First-principles data

[r2SCAN meta-GGA] nickel diselenite (NiSe2O5) [C2/c], Ga incorporated on the Ni sublattice, 1 in every 4 substituted: total spin moment ms of the cell = 1 μB, maximum site-projected spin moment = 1.705 μB
[PET-OMat-S (machine-learned potential)] Fe3 La2 [P-3m1] (remark: doubtful: it relaxed to a cell whose proportions differ from the given one's by over 8%): ΔEf = 0.06 eV atom⁻¹
[r2SCAN+rVV10] Co5 Ge2 Ru1 Si1 [Amm2]: ΔEf = -0.10 eV atom⁻¹
[r2SCAN meta-GGA] Ga3 Ge2 O14 Sr3 Ta1 [P321], Pb incorporated on the Ga sublattice, 1 in every 6 substituted: total spin moment ms of the cell = 1 μB, maximum site-projected spin moment = 0.176 μB
[r2SCAN+D3(BJ)] Al4 As1 Ga1 Sb4(11-20) [R3m], 8.6 Å slab (remark: doubtful: it includes the strain energy of another functional's geometry): surface energy σ = 0.73 J/m²
[r2SCAN+rVV10] Br6 Ca2 Mn1 [C2/m], 2D sheet, 2 layers thick (remark: doubtful): hole conductivity effective mass (directional harmonic mean) = 1.051 m₀
[r2SCAN meta-GGA] zinc-blende GaSb [F-43m], W substituting for Ga, 1 in 16: a = 6.138 angstrom, average distance from the dopant site to its 4 nearest neighbors = 2.634 angstrom, relative change in volume per atom = 0.319 %
[DFT-LDA] tin disulfide (SnS2), O incorporated on the S sublattice in a sheet, 1 in every 24 substituted: E_vac − E_CBM = 5.46 eV